{"compound": "LaRhZn11", "space_group": "P-1", "system": "neutral H interstitial, 26-atom cell, from the pure elements", "method": "DFT-PBEsol", "E_f [eV]": 0.08}
{"compound": "MnSb2O6", "space_group": "P-31m, no. 162", "system": "neutral manganese self-interstitial (Mn_{i}), 27-atom simulation cell, with respect to the elemental phases", "method": "r2SCAN+rVV10", "remark": "doubtful: it includes the strain energy of another functional's geometry", "E_f [eV]": 0.93}
{"compound": "ZnGa5O8", "space_group": "I-4m2, no. 119", "system": "neutral gallium vacancy (VGa) (4-fold site), 28-atom simulation cell, with respect to the elemental phases", "method": "DFT-PBEsol", "remark": "doubtful: it relaxed to a cell whose proportions differ from the given one's by over 8%", "E_f [eV]": 1.81}
{"compound": "GaS", "space_group": "C2/m, no. 12", "system": "neutral gallium vacancy (VGa) (site 1 of 3), S-rich limit, 36-atom supercell", "method": "PBEsol+D3", "remark": "doubtful: it includes the strain energy of another functional's geometry", "E_f [eV]": 2.08}
{"compound": "CuAu2Te4", "space_group": "C2/m", "system": "neutral Cu vacancy, 28-atom cell, from the pure elements", "method": "BEEF-vdW", "remark": "doubtful: it includes the strain energy of another functional's geometry", "E_f [eV]": -0.69}
{"compound": "Y8PtGe3Te4", "space_group": "R-3m, no. 166", "system": "neutral germanium vacancy (VGe), 32-atom simulation cell, with respect to the elemental phases", "method": "BEEF-vdW", "remark": "doubtful: it includes the strain energy of another functional's geometry", "E_f [eV]": 2.60}
{"compound": "Pt3SSe2Te3", "space_group": "Cm, no. 8", "system": "neutral antisite selenium on the tellurium sublattice (SeTe) (site 1 of 3), 27-atom simulation cell, with respect to the elemental phases", "method": "MS2", "remark": "doubtful: it includes the strain energy of another functional's geometry", "E_f [eV]": 0.10}
{"compound": "Sr3BiO6", "space_group": "R-3, no. 148", "system": "neutral antisite strontium on the bismuth sublattice (SrBi) (site 2 of 2), 40-atom simulation cell, with respect to the elemental phases", "method": "DFT-r2SCAN", "E_f [eV]": 3.07}